Simulation summary

* Mg2CoN2 in C2/m: r2SCAN logarithmic derivative of the magnetic moment with respect to volume 0.15, bulk modulus −V(∂P/∂V) 92.0 GPa
* Sc6MnSb2 in P-62m: r2SCAN logarithmic derivative of the magnetic moment with respect to volume 1.15, bulk modulus −V(∂P/∂V) 66.4 GPa
* NiIr6Ga5 in Immm: r2SCAN logarithmic derivative of the magnetic moment with respect to volume 1.23, bulk modulus −V(∂P/∂V) 249 GPa
* CuVO3 in Im-3: r2SCAN logarithmic derivative of the magnetic moment with respect to volume 2.18, bulk modulus −V(∂P/∂V) 242 GPa
* FeCo7 in Pmmm: r2SCAN logarithmic derivative of the magnetic moment with respect to volume 0.41, bulk modulus −V(∂P/∂V) 208 GPa
* Bi2Co2O7 in Fd-3m: r²SCAN+U logarithmic derivative of the magnetic moment with respect to volume 0.60, bulk modulus −V(∂P/∂V) 200 GPa
* Sc4Mg3Ga in P4/mmm: r2SCAN logarithmic derivative of the magnetic moment with respect to volume 1.96, bulk modulus −V(∂P/∂V) 56.8 GPa
* V5Si in Cmmm: r2SCAN logarithmic derivative of the magnetic moment with respect to volume 12.8, bulk modulus −V(∂P/∂V) 184 GPa
* SmFe2Ge2 in I4/mmm: r2SCAN (remark: 4f moments left out) logarithmic derivative of the magnetic moment with respect to volume 0.63, bulk modulus −V(∂P/∂V) 110 GPa
* La2FeSi3 in Fmmm: r2SCAN logarithmic derivative of the magnetic moment with respect to volume 0.51, bulk modulus −V(∂P/∂V) 87.4 GPa
* TiRu3O8 in Immm: r2SCAN logarithmic derivative of the magnetic moment with respect to volume 1.06, bulk modulus −V(∂P/∂V) 255 GPa
* Ni13Pd2 in P-1: r2SCAN logarithmic derivative of the magnetic moment with respect to volume 0.66, bulk modulus −V(∂P/∂V) 200 GPa
* FeNbO3F in P21/m: r²SCAN+U logarithmic derivative of the magnetic moment with respect to volume 0.03, bulk modulus −V(∂P/∂V) 115 GPa
* KTiS2 in R3m: r2SCAN logarithmic derivative of the magnetic moment with respect to volume 0.20, bulk modulus −V(∂P/∂V) 58.0 GPa
* CrMn6GaN2 in P4/mmm: r2SCAN logarithmic derivative of the magnetic moment with respect to volume 0.69, bulk modulus −V(∂P/∂V) 122 GPa
* Pd7Cu in Fm-3m: r2SCAN logarithmic derivative of the magnetic moment with respect to volume 3.92, bulk modulus −V(∂P/∂V) 180 GPa
* Co8PdS8 in Fm-3m: r2SCAN logarithmic derivative of the magnetic moment with respect to volume 15.3, bulk modulus −V(∂P/∂V) 88.2 GPa
* LaMn2C2 in I4/mmm: r2SCAN logarithmic derivative of the magnetic moment with respect to volume 1.31, bulk modulus −V(∂P/∂V) 141 GPa
* TaFeRhGa in F-43m: r2SCAN logarithmic derivative of the magnetic moment with respect to volume 1.97, bulk modulus −V(∂P/∂V) 208 GPa
* half-Heusler GdPtBi: r²SCAN+rVV10 logarithmic derivative of the magnetic moment with respect to volume 0.03, bulk modulus −V(∂P/∂V) 99.0 GPa
* Hf2ZrFeCu2Al3 in Amm2: r2SCAN logarithmic derivative of the magnetic moment with respect to volume 3.57, bulk modulus −V(∂P/∂V) 132 GPa
* Ba2NiPt in R3m: r²SCAN+rVV10 logarithmic derivative of the magnetic moment with respect to volume -0.50, bulk modulus −V(∂P/∂V) 21.4 GPa
* La2Fe3CoSi4 in P-4m2: r2SCAN logarithmic derivative of the magnetic moment with respect to volume 1.55, bulk modulus −V(∂P/∂V) 99.2 GPa
* CoMn2Ti3(PO4)6 in P1: r²SCAN+U logarithmic derivative of the magnetic moment with respect to volume 0.00, bulk modulus −V(∂P/∂V) 128 GPa